{"formula": "MoReSe4", "sg": "#59", "xc": "rev-vdW-DF2", "computed band gap E_g [eV]": 0.00}
{"formula": "AgCuPS4", "sg": "#82", "case": "neutral S on the Ag site, 35-atom simulation cell", "xc": "OFR2", "density of states within about 0.4 eV of the Fermi energy [states/eV per atom]": 0.526}
{"formula": "Ir14PtAl3", "sg": "#6", "case": "far configuration", "xc": "r2SCAN+SOC", "density of states within about 0.4 eV of the Fermi energy [states/eV per atom]": 0.804}
{"formula": "Au4Cu4Sn(001) surface", "sg": "#87", "case": "4.3 Å thick film", "xc": "vdW-DF2", "remark": "doubtful: it includes the strain energy of another functional's geometry", "surface energy [J/m²]": 0.30}
{"formula": "Ac2Cd2AsPO2", "sg": "#74", "xc": "r2SCAN meta-GGA", "electron effective mass m* [mₑ]": 0.23}
{"formula": "La2Rh3Ge", "sg": "#166", "case": "neutral Rh on the Ge site, pure-element reservoirs, 24-atom supercell", "xc": "SevenNet-l3i5 (machine-learned potential)", "E_f [eV]": 0.93}
{"formula": "CaTaPd6", "sg": "#123", "case": "Cu at the Pd position (next to 4 Ca and 8 Pd), site fraction 1/24", "xc": "r2SCAN meta-GGA", "remark": "doubtful", "density of states within about 0.4 eV of the Fermi energy [states/eV per atom]": 0.190}
{"formula": "SrInP(100) surface", "sg": "#129", "case": "10.7 Å thick film", "xc": "r2SCAN meta-GGA", "surface energy [J/m²]": 0.78}
{"formula": "CdZn5S6", "sg": "#146", "case": "neutral interstitial Li atom, 24-atom simulation cell", "xc": "r2SCAN+rVV10", "computed largest gap near E_F [eV]": 2.387, "computed highest occupied to lowest unoccupied eigenvalue gap [eV]": 0.000}
{"formula": "TiTaW(11-20) surface", "sg": "#156", "case": "11.3 Å thick film", "xc": "HSE12s", "work function Φ [eV]": 4.80}
{"formula": "Cs5AuAs2", "sg": "R-3m", "xc": "PET-OMat-S (machine-learned potential)", "volume [Å³/atom]": 41.8}
{"formula": "VRu3(10-10) surface", "sg": "#194", "case": "14.0 Å thick film", "xc": "HISS", "remark": "doubtful: it includes the strain energy of another functional's geometry", "surface energy [J/m²]": 2.54}
{"formula": "AgCrTiS4", "sg": "#10", "xc": "DFT-LDA", "largest single-site spin moment (m_max) [Bohr magnetons]": 2.873}
{"formula": "K2Ag2TiSe4", "sg": "#21", "xc": "DD-RSH-CAM", "computed largest gap near E_F [eV]": 2.899, "computed highest occupied to lowest unoccupied eigenvalue gap [eV]": 2.899}
{"formula": "Mo6CoAg", "sg": "#200", "xc": "HSE12s", "density of states within about 0.4 eV of the Fermi energy [states/eV per atom]": 0.533, "spin polarization near E_F [%]": 3.58, "largest single-site spin moment (m_max) [Bohr magnetons]": 2.599}
{"formula": "BaPtAl2", "sg": "Cmcm", "case": "(001) surface, 7.3 Å film", "xc": "HSE12s", "computed band gap E_g [eV]": 0.00}
{"formula": "GaBiTe2", "sg": "#166", "case": "P at the Te position, site fraction 1/14", "xc": "r2SCAN meta-GGA", "lattice parameter a [angstrom]": 4.412, "c-axis lattice parameter [angstrom]": 21.61, "average distance from the dopant site to its 6 nearest neighbors [angstrom]": 2.802, "relative change in volume per atom [%]": -3.952}
{"formula": "SrIrCoSi2", "sg": "#119", "xc": "PBEsol+DMFT", "computed band gap E_g [eV]": 0.00}
{"formula": "Zr2IrPtSi2", "sg": "Pmn21", "case": "neutral Pt-on-Si antisite (next to 3 Ir, 1 Pt and 5 Zr), 24-atom cell", "xc": "rMS-RPBEl", "density of states within about 0.4 eV of the Fermi energy [states/eV per atom]": 0.518}
{"formula": "CaLaInSn", "sg": "#216", "case": "neutral Sn on the Ca site, 32-atom simulation cell", "xc": "DFT-LDA", "density of states within about 0.4 eV of the Fermi energy [states/eV per atom]": 0.654}
{"formula": "NaCl-type indium monoselenide", "case": "Sr at the In position, site fraction 1/16", "xc": "HSE06 hybrid DFT", "density of states within about 0.4 eV of the Fermi energy [states/eV per atom]": 0.385}
{"formula": "ScCrO4(110) surface", "sg": "#141", "case": "4.8 Å thick film", "xc": "PBEsol+SOC", "largest single-site spin moment (m_max) [Bohr magnetons]": 0.880, "largest absolute orbital contribution to an atom's magnetic moment [Bohr magnetons]": 0.015}
{"formula": "GaAlTeSe", "sg": "#156", "case": "neutral Te on the Se site (site 1 of 4), 48-atom simulation cell", "xc": "DFT-LDA", "computed largest gap near E_F [eV]": 0.576, "computed highest occupied to lowest unoccupied eigenvalue gap [eV]": 0.576}
{"formula": "Ga3AlPSb3", "case": "(11-20) film, thickness t ≈ 8 Å (ordered-cell indices), As substitution at the outermost Sb sites", "xc": "DFT (PBEsol)", "mean nearest-neighbour (NN) spacing [angstrom]": 2.435, "thickness d from the bottommost to the topmost atom [angstrom]": 6.543, "substituent–host nearest-neighbor distance in the film [angstrom]": 2.398}